HSE06 hybrid DFT run on AgMgCl3 (R-3, #148) finished: computed VBM–CBM gap = 4.6 eV
r2SCANh run on TlSr20Au7O32 (I-42m, #121) finished: computed SOC-corrected band gap = 2.78 eV, D_calc = 7.06 g/cm^3, energy relative to competing phases = 15 meV/atom
r2SCAN meta-GGA run on B2 ScAl (Pm-3m, #221) finished: volume = 19 Å3/atom
r2SCAN meta-GGA run on BaGa2GeS6 (BGGS) (P1, #1) finished: magnetization M = 0.0 μB per atom
HSE06+D3 run on chalcopyrite CuGaTe2 (I-42d) finished: computed min. direct gap = 1.58 eV, D_calc = 6.15 g/cm^3, energy relative to competing phases = -46 meV/atom; vs experiment: band gap 1.23 eV (chalcopyrite), density 5.99 g/cm³ (chalcopyrite)
r2SCAN+rVV10 run on (321)-oriented Er3Cu3Sb4 surface (I-43d, #220) (remark: may be polar) finished: specific surface energy = 1.4 J/m2
r2SCAN meta-GGA run on (331)-oriented TiNbRe2 surface (Fm-3m, #225) finished: E_vac − E_F = 4.3 eV
r2SCAN meta-GGA run on Si2Se (Pmmn, #59), V_Se× finished: vacancy-induced Δμ_tot = 0.00 μ_B
r2SCAN meta-GGA run on Ca3Pt2Si2 (Pbcm, #57) finished: heat of formation = -1.0 eV/atom
r2SCAN+rVV10, against HSE06's band edges run on Ba3P2 (I-42d), Ge on P's site finished: deepest defect level measured from the nearest band edge = 0.31 eV, Ge donor ionization energy = 0.31 eV
r2SCAN meta-GGA run on Mn3CoSi4 (R3, #146), Se_i (remark: with one Si atom pushed out of its site, with the framework broken) finished: binding energy for single-Se insertion = -3.91 eV
the study of a defect (r2SCAN, against HSE06's band edges) run on N-niobium pentoxide, Be_i finished: defect formation energy for a midgap Fermi level, minimized over the allowed atomic chemical potentials = -3.00 eV, interstitial E_f at E_F = E_g/2 (elemental chemical potential) = -5.95 eV
r2SCAN+rVV10 run on β-gallium oxide (C2/m, #12) finished: CBM effective mass = 0.27 mₑ; vs experiment: electron mass 0.28 m_e (β, isotropic average, n-type, optical Hall effect)
r2SCAN+U run on Sr5Cr3O12F (P63, #173) finished: D_calc = 4.19 g/cm^3, energy relative to competing phases = -21 meV/atom
DFT (PBEsol) run on Ta3V7Si6 (P-62m, #189) finished: D_calc = 8.11 g/cm^3, energy relative to competing phases = 28 meV/atom, Fermi-level density of states = 0.66 per eV per atom
r2SCAN meta-GGA run on Cu24PtTi3Mo4Se32 (Cm) finished: shear elastic modulus = 19 GPa, modulus of elasticity = 48 GPa